First-principles data

Ti2VMoN2 (Imm2), -3% uniaxial strain along [001] / HISS+SOC / DOS within ~0.2 eV of E_F: 0.391 states/eV per atom
trigonal Hf₃S₄Se₂ (P31m) / r2SCAN+D3(BJ) / reciprocal of the direction-averaged inverse hole effective mass: 0.738 mₑ
wurtzite ZnSe (P63mc), +5.4% shear strain between [11-20] and [1-100] / SevenNet-0 (machine-learned potential) / strain energy per atom: 4.577 meV per atom / shear stress component: 1.146 GPa
monoclinic titanium triselenide (P2₁/m) / HSE06+D3(BJ) / computed band gap: 0.26 eV